## Ti4ZrN4 (space group I4/m), -1.5% biaxial strain in the (001) plane
DFT-PBEsol results
lowest optical phonon frequency at Γ (imaginary shown as negative): 193.4 1/cm

## La2AgAu (space group R-3m)
WC results
lowest optical phonon frequency at Γ (imaginary shown as negative): 64.28 1/cm